DFT results

At the r2SCAN+rVV10 level, an interstitial ruthenium atom in 2H-WSe₂ (remark: this charge state isn't settled) shows a shortest Ru–Se separation, defect charge 0 of 2.33 angstrom.
According to DD-RSH-CAM, an interstitial ruthenium atom in gamma-InSe in No. 160 has a shortest Ru–Se separation, defect charge +1 of 2.72 angstrom, a shortest Ru–In separation, defect charge 0 of 2.71 angstrom and a shortest Ru–In separation, defect charge -1 of 2.66 angstrom.